Within r2SCAN+rVV10, Ta2Se3S (P-6m2) is found to have a formation energy per atom of -1.00 eV/atom.
Within r2SCAN+U, Sr5Ca3Mn7FeO24 (Cm) is found to have a formation energy per atom of -2.47 eV/atom.
Zr2Pt2Zn15 (R-3m) was studied in r2SCAN meta-GGA, where its formation energy per atom equals -0.31 eV/atom.
tetragonal LaRh2GaSb (P4/nmm) was studied in r2SCAN meta-GGA, where its formation energy per atom equals -0.92 eV/atom.
tetragonal Cs2CdF4 (I4/mmm) was studied in r2SCAN meta-GGA, where its formation energy per atom equals -2.78 eV/atom.
Within r2SCAN meta-GGA, YZr4Ru5 (P4/mmm) is found to have a formation energy per atom of -0.66 eV/atom.
orthorhombic CsZnScTe3 (Cmcm) was studied in r2SCAN+rVV10, where its formation energy per atom equals -1.20 eV/atom.
Within r2SCAN meta-GGA, BaPd3Au9 (C2/m) is found to have a formation energy per atom of -0.27 eV/atom.
rhombohedral Tl4Ce3NpS8 (R-3m) was studied in r2SCAN+rVV10, where its formation energy per atom equals -1.63 eV/atom.
orthorhombic In4SnSe7 (Pmn21) was studied in r2SCAN+rVV10, where its formation energy per atom equals -0.61 eV/atom.
Within r2SCAN meta-GGA, Sc2CuSi (P21/m) is found to have a formation energy per atom of -0.58 eV/atom.
Within r2SCAN meta-GGA, rhombohedral Fr3Ru2O8 (R-3m) is found to have a formation energy per atom of -1.36 eV/atom.
Within r2SCAN meta-GGA, monoclinic Na2Ba2B10O17(OH)2 (C2) is found to have a formation energy per atom of -2.60 eV/atom.
Within r2SCAN meta-GGA, trigonal Na2BeSnAs2 (P3m1) is found to have a formation energy per atom of -0.45 eV/atom.
CsNdS2 (P63/mmc) was studied in r2SCAN+rVV10, where its formation energy per atom equals -2.14 eV/atom.
Tl2PbThSe4 (P2/m) was studied in r2SCAN+rVV10, where its formation energy per atom equals -1.11 eV/atom.